A (102) slab of CdIn2SiN4 (space group #121) was studied in r²SCAN, where its ionization potential (IP) equals 5.31 eV. Within r²SCAN, the (10-12) surface of C36 MgNi2 (space group P63/mmc) is found to have a surface energy γ of 1.89 J m⁻².